Crystal	Space group	System	Theory	Remark	Photoluminescence linewidth at 0 K for recombination of a valence-band hole with the defect in charge state -1 [eV]
monoclinic HfO₂	P2₁/c	pair made of Sn substituting for Hf and interstitial H (Sn_{Hf}–Hᵢ), net magnetization 1 μB (q = 0), 0 μB (q = -1), metastable geometry for q = -1	HISS	one charge is never the lowest (negative U); the host also self-traps holes; such values missed their lab check	0.62
ordered Hf₀.₅Zr₀.₅O₂	Pc	Ta substituting for Hf (TaHf), total magnetic moment 1 μB for q = 0 and 2 μB for q = -1	DD-r2SCAN	the host also self-traps holes; such values missed their lab check	0.55